Calculated properties

SiHOH* dissociation into OH* and SiH* on Ru(0001)
functional: RPBE//rev-vdW-DF2
remark: a bond is so stretched that an adsorbate may be little more than its pieces; the barrier may be far too high, as the path may not begin at the reactant's lowest pose
forward barrier Ea,fwd, referenced to the adsorbed reactant: 1.57 eV